Computed values

r2SCAN+rVV10 gives tetragonal ordered CdS0.5Te0.25Se0.25 [P4mm] (remark: doubtful: it relaxed to a cell whose proportions differ from the given one's by over 8%) a D(EF) of 0.087 states/eV per atom.

PBEsol+SOC predicts that Zr2AlN [P63/mmc] has a D(EF) of 0.388 states/eV per atom.

r²SCAN predicts that fluorite-type CoSi2 [Fm-3m] has a D(EF) of 0.324 states/eV per atom and a Fermi-surface average of vF of 7.894 10⁵ m/s.

r²SCAN predicts that trigonal ReSnS2Se2 [P3m1] has a D(EF) of 0.385 states/eV per atom.